Computed values

With r2SCAN+rVV10, we obtain for Sc2ZrAs2Se2 [P21/c] an energy of formation of -1.59 eV/atom.
With r2SCAN, we obtain for Co8Ni3Cu3 [R-3m] an energy of formation of 0.02 eV/atom.
With r2SCAN+U, we obtain for Mn2Cr3O8 [C2/m, No. 12] an energy of formation of -2.08 eV/atom.
With PBE, we obtain for YTaSiO6 [P-1, No. 2] an energy of formation of -3.05 eV/atom.
With HSE06, we obtain for KBeMnF6 [C2/c, No. 15] an energy of formation of -3.01 eV/atom.
Calculations on BrF3 [Cmc21] with r2SCAN yield an energy of formation of -0.92 eV/atom.
With r2SCAN, we obtain for FeCoSi2 [P21, No. 4] an energy of formation of -0.40 eV/atom.
With r2SCAN, we obtain for Ni5Ga6 [P4/mmm] an energy of formation of -0.36 eV/atom.